Calculated properties

B1 magnesium monoxide, Mg vacancy, charge +1, spin 3/2, about C2v symmetry, nucleus: O with 6 Mg at 2.07 to 2.14 Å, 2.94 Å from the atom with the most spin, mean of 8 alike; DD-PBE0 on HSE06 geometries (remark: HSE06, which gave the structure, may spread the hole too far); isotropic ¹⁷O hyperfine coupling a: -0.81 MHz; axial ¹⁷O hyperfine coupling b (A∥ = a + 2b): -1.50 MHz; quadrupole coupling eQVzz/h of ¹⁷O: -0.66 MHz; net spin on the atom (in its Voronoi cell): 0.023 electrons
sinoite (disilicon dinitride oxide), O on the N site, charge -2, spin 1/2, about C1 symmetry, nucleus: O with 2 Si at 1.61 to 1.71 Å, 3.65 Å from the atom with the most spin; HSE06 (remark: this charge is never the stable one); isotropic ¹⁷O hyperfine coupling a: -49.5 MHz; axial ¹⁷O hyperfine coupling b (A∥ = a + 2b): -2.57 MHz; quadrupole coupling eQVzz/h of ¹⁷O: -5.98 MHz; field-gradient asymmetry η: 0.13; net spin on the atom (in its Voronoi cell): 0.022 electrons; net s spin on the atom (in its PAW sphere): 0.005 electrons
α-quartz silicon(IV) oxide, complex of the F interstitial and substitutional As on the Si site, charge -1, spin 1/2, about C1 symmetry, nucleus: O with 1 Si at 1.60 Å and 1 As at 1.84 Å, 1.84 Å from the atom with the most spin; PBEsol on HSE06 geometries (remark: this charge is never the stable one); isotropic ¹⁷O hyperfine coupling a: -103 MHz; axial ¹⁷O hyperfine coupling b (A∥ = a + 2b): -21.1 MHz; quadrupole coupling eQVzz/h of ¹⁷O: -5.40 MHz; net spin on the atom (in its Voronoi cell): 0.133 electrons
monoclinic hafnium(IV) oxide, O interstitial, charge -1, spin 1/2, about C1 symmetry, nucleus: O with 2 O at 2.03 to 2.30 Å and 3 Hf at 2.10 to 2.35 Å, part of the defect and with the most spin; PBEsol on HSE06 geometries (remark: this charge is never the stable one); isotropic ¹⁷O hyperfine coupling a: -35.0 MHz; axial ¹⁷O hyperfine coupling b (A∥ = a + 2b): -84.3 MHz; quadrupole coupling eQVzz/h of ¹⁷O: -7.16 MHz; net spin on the atom (in its Voronoi cell): 0.530 electrons